Calculated properties

At the r²SCAN+rVV10 level, the ligand transfer Cl* + Hacac → acac* + HCl, which hands acac to a top Pd atom (originally bonded to 4 Cl) on α-PdCl2(110) (1.55 nm² cell) (remark: this method missed its lab check on barriers; a lower path may exist; the product has a lower form; the saddle may be that of another motion) shows an overall barrier (largest rise from any state to a later one, desorption included) of 2.70 eV. According to r²SCAN+rVV10, a free-standing (101) film of 6 cation layers cut from tetragonal (P42/nmc) ZrO2 (indexed on a 3.6 × 3.6 × 5.2 Å cell, with 2 H2O taken up on each face, doped with 2 Gd for Zr and 1 O vacancy per 45 Å² cell, dopants in the second cation layer) (remark: not checked against measurements; includes a lasting rearrangement of the host) has a solution energy (taking up bixbyite Gd2O3 and giving off monoclinic ZrO2) of -0.348 eV per Gd. At the LAK on r²SCAN geometries level, an H atom (neighbours Ga at 1.54 Å (which has 3 O); nearest O at 2.26 and 2.53 Å) at an O vacancy with one H 3.9 Å away (charge 0; as H on metal; the missing O was bonded to 1 In and 2 Ga; the metals nearest to the vacant site are Ga at 1.4 Å, In at 2.2 Å, In at 2.5 Å, In at 2.6 Å and In at 3.6 Å) in amorphous indium gallium oxide with an atomic In:Ga ratio of 3:1 (remark: a learned potential made the glass; this form is never the stable one in HSE06) shows a net s spin on the atom (in its PAW sphere) of 0.004 electrons. According to HSE06, the Ga-F pair (Ga<sub>Zr</sub>–F<sub>i</sub>) in monoclinic ZrO<sub>2</sub> (space group P2<sub>1</sub>/c) (charge -1, spin 1/2, about C1 symmetry, nucleus: O with 3 Zr at 2.06 to 2.14 Å, 2.49 Å from the atom with the most spin) (remark: this charge is never the stable one) has a principal ¹⁷O hyperfine value (smallest in size) of -0.77 MHz, a principal ¹⁷O hyperfine value (middle in size) of -0.92 MHz, a principal ¹⁷O hyperfine value (largest in size) of -19.3 MHz and a core-polarization part of the isotropic ¹⁷O hyperfine coupling of 4.93 MHz. At the HSE06 on r²SCAN+rVV10 geometries level, a free-standing (111) film of 3 cation layers cut from polar orthorhombic (Pca21) HfO2 (polar axis c, with 4 × (O replaced by 2 F) on each face per 45 Å² cell) (remark: not checked against measurements; it may have no barrier to the lower form; only metastable; the k-mesh can miss a band edge) shows an ionisation energy (polarization's positive face) of 10.43 eV, an ionisation energy (polarization's negative face) of 11.13 eV, an electron affinity (polarization's positive face) of 4.00 eV, an electron affinity (polarization's negative face) of 4.71 eV and a calculated band gap (counting any surface states) of 6.42 eV. According to BEEF-vdW + harmonic transition-state theory on rescaled rev-vdW-DF2 geometries and vibrations, outward migration of fluorine at the Ir(211) stepped surface (most weakly bound atom of a 9.6 atoms/nm² F adlayer (7 per cell), the rest remaining adsorbed, from its most stable site at a depth of 2.15–4.3 Å to its most stable subsurface site within 2.15 Å of the surface) (remark: not checked against measurements; the saddle leads to a state with a displaced host atom) has a log10 of the rate constant in s⁻¹ (200 °C) of 12.8, a log10 of the rate constant in s⁻¹ (300 °C) of 12.9 and a log10 of the rate constant in s⁻¹ (400 °C) of 12.9. At the ωB97X-D3(BJ) level, gaseous PtH(CH2CHCH2) shows a dipole moment of 2.90 D. At the transition-state theory with Eckart tunneling on r²SCAN-D4//ωB97X-D3(BJ) level, the gas-phase conversion of WO<sub>2</sub>ClF to WO<sub>2</sub>F<sub>2</sub> via protonolysis by HF with release of HCl (remark: the same calculation in ωB97M-V missed its lab check on rates) shows a log10 of the rate constant in cm³ molecule⁻¹ s⁻¹ (100 °C, high-pressure limit) of -15.8, a log10 of the rate constant in cm³ molecule⁻¹ s⁻¹ (200 °C, high-pressure limit) of -15.4, a log10 of the rate constant in cm³ molecule⁻¹ s⁻¹ (300 °C, high-pressure limit) of -15.1 and a log10 of the rate constant in cm³ molecule⁻¹ s⁻¹ (400 °C, high-pressure limit) of -14.8. According to r²SCAN+rVV10//rev-vdW-DF2, the reaction 9 Cu(acac)2(g) + 18 [Al(CH3)2Cl]2(g) → Cu9Al4(s) + 18 Al(acac)Cl2(g) + 14 Al(CH3)3(g) + 30 CH3(g) (acac: acetylacetonate) (remark: this method missed its lab check, putting depositions too far uphill) has an electronic reaction energy of 26.17 eV, a reaction free energy with each gas at 1 bar (200 °C) of -1.94 eV, a reaction free energy with each gas at 1 bar (300 °C) of -7.04 eV and a reaction free energy with each gas at 1 bar (400 °C) of -12.05 eV. At the r²SCAN on r²SCAN+rVV10 geometries level, a surface Al atom (bonded to 5 O; 1.4 Å below the adsorbate-free surface's top heavy atom) beside the adsorbed product of the step O-H* + WCl5 → O-WCl4* + HCl on hydroxylated α-Al<sub>2</sub>O<sub>3</sub>(0001) surface with 15.3 bridging OH groups per nm² (θ = 0.73 nm⁻²) (remark: the product may have lower forms) shows a Bader charge of Al (ground state) of 2.50 e and a Bader charge of Al (with the core hole, counting its charge) of 2.97 e. At the PBE0-D3(BJ)/SMD//B3LYP-D4 with no outer waters level, the aqueous conversion of [WO2(C2H2O3)(OH)]⁻ (distorted square pyramidal, singlet, ligand bound by 1 alcohol O and 1 carboxyl O) to [WO(C2H2O3)(OH)3]⁻ (octahedral, singlet, ligand bound by 1 alcohol O and 1 carboxyl O) (balanced by liquid water; ligand, in any protonation state: glycolate) (remark: not checked against measurements) shows a standard Gibbs energy change at 25 °C of 26.4 kJ/mol. At the harmonic transition-state theory on RPBE//rev-vdW-DF2 level, the reaction Si2Cl6* → 2 SiCl3* on Ni-terminated δ-Ni2Si(100) (axes b < a < c) precovered with 3.8 Cl per nm² (in-plane cell area 1.05 nm²) (remark: the layer rearranges into a higher form than its reference, and a lower one may exist; the barrier may be too high, as the path starts above the reactants' lowest state; the surface itself rearranges; only an estimate, as no saddle converged; may be too fast, as any rise to the separated fragments isn't counted; the reactant is unbound in this method, so this means little) shows a log10 of the forward rate constant in s⁻¹ (200 °C) of -1.2, a log10 of the forward rate constant in s⁻¹ (300 °C) of 1.1 and a log10 of the forward rate constant in s⁻¹ (400 °C) of 2.7. According to HSE06, the B-Cd pair (B<sub>Ga</sub>–Cd<sub>Ga</sub>) in wurtzite GaN (space group P6<sub>3</sub>mc) (charge 0, spin 1/2, about C1 symmetry, nucleus: B with 4 N at 1.61 to 1.67 Å, part of the defect, 1.61 Å from the atom with the most spin) (remark: the sign means little, as η is near 1) has a quadrupole coupling eQVzz/h of ¹¹B of -0.20 MHz and a field-gradient asymmetry η of 0.98. At the r²SCAN on HSE06 geometries level, the F-P pair (F<sub>O</sub>–P<sub>Si</sub>) in sinoite (Si<sub>2</sub>N<sub>2</sub>O) (charge -1, spin 1/2, about C1 symmetry, nucleus: Si with 1 O at 1.62 Å, 3 N at 1.71 to 1.74 Å and 1 P at 2.49 Å, 2.49 Å from the atom with the most spin) (remark: this charge is never the stable one) shows a net spin on the atom (in its Voronoi cell) of 0.089 electrons. According to HISS, O on N's site with added H near the interface of Si3N4 on the polar faces of Al0.25Ga0.75N (within Al<sub>0.25</sub>Ga<sub>0.75</sub>N at 4.1 Å from interface 1, formed by Si<sub>3</sub>N<sub>4</sub> and the metal-polar (0001) surface of Al<sub>0.25</sub>Ga<sub>0.75</sub>N) (remark: one site in one model; a metastable level in HSE06; the passivant doesn't stay bonded at the defect; its depth differs with its charge; the same calculation in HSE06 missed its lab check) has a transition level above valence band of Al0.25Ga0.75N (+2/+1) of 3.44 eV. At the r²SCAN+rVV10 level, the band of the O-H stretch of weakly hydrogen-bonded OH bonded to Si (2 modes per cell) at the reacting site after the step O-SiMe3* + ZrCl4 → O-ZrCl3* + SiMe3Cl (earlier: SiMe3(NMe2) binds at O-H and loses NMe2 as HNMe2) on α-cristobalite SiO2(101) with 4.9 single silanols per nm² (1.6 nm² cell) (remark: not checked against measurements; the product may have lower forms) shows an infrared intensity (per cell, field normal to the surface) of 81 km/mol. At the RPBE//rev-vdW-DF2 level, CO adsorbed on Ru(0001) with an F precoverage of 11.8 nm⁻² (in-plane cell area 1.02 nm²) (remark: the same calculation in rev-vdW-DF2 missed its lab check on clean surfaces) shows an adsorption energy (negative if bound) of -0.88 eV and a change in adsorption energy from the clean surface (positive if weaker) of 0.77 eV. At the PBEsol with a finer k-mesh on r²SCAN+rVV10 geometries level, a shorted metal-insulator-metal capacitor with WSi<sub>2</sub>(110) electrodes and a wurtzite AlN(0001) dielectric (8 cation planes thick, tetragonal WSi2 strained to fit the film, abrupt single-domain model, polarized from bottom to top, with one N moved from the film's outermost layer into the electrode at the bottom interface, one per 75 Å², neutral cell) (remark: not checked against measurements; an electrode reconstructed) shows an energy to move that N into the electrode of 2.77 eV. According to optB86b-vdW on r²SCAN geometries, Be diffusion via vacancies in cubic RuTi (space group Pm-3m) (on the Ru sublattice, in a pair with one Ru vacancy) (remark: the same calculation in r2SCAN missed its lab check; a structure wasn't relaxed in its final electronic state; an upper bound) has an activation energy of diffusion at a fixed vacancy concentration of 3.76 eV. According to HSE06-D3(BJ)//r²SCAN+rVV10, the reaction SiH2(NHtBu)2 → SiH2(NHtBu)* + NHtBu* (dissociative adsorption) on bare silicon (100) surface with p(2×2) buckled dimers (in-plane supercell area of 1.18 nm²) (remark: crowded by its periodic images; its k-points omit Γ, so the gap may be too wide) has a calculated gap of the thin slab with its surface states (at the transition state) of 0.94 eV. According to r²SCAN+rVV10, Co on Mo's site beside an adatom of H in free-standing monolayer 2H-MoS2 has a most stable charge with Fermi level in mid gap of 0.00 e. At the r2SCAN level, an O atom (bonded to 3 In and 1 Ga; 3.85 Å from the defect) at an O vacancy (charge 0; the missing O was bonded to 2 In and 1 Ga; nearest metals Ga at 1.4 Å, In at 2.1 Å, In at 2.5 Å, Ga at 2.9 Å and Ga at 3.3 Å) in amorphous indium gallium oxide with an atomic In:Ga ratio of 1:2 (remark: not checked against measurements; a learned potential made the glass; with the core hole its sign may differ) shows an initial-state O 1s binding-energy shift (relative to its element's mean in the defect-free film) of 0.28 eV and an initial-state O 1s binding-energy shift (relative to the same atom without the defect) of -0.16 eV. At the HSE06-D3(BJ)//r²SCAN+rVV10 level, the ligand transfer F* + NbCl5 → Cl* + NbFCl4, which hands Cl to a top Ga atom (originally bonded to 5 F) on GaF3(01-12) at its fivefold site (2.01 nm² cell) (remark: not checked against measurements; the ligand ends on another atom) shows a reaction energy (from the separated reactants to the separated products) of -0.45 eV. According to DD-RSH-CAM, a substitutional Y impurity at the Pb site (Y<sub>Pb</sub>) in galena (PbS) (space group Fm-3m) (remark: a further charge may be stable; this method missed its lab check) has a highest stable charge of 1 e and a lowest stable charge of 0.00 e.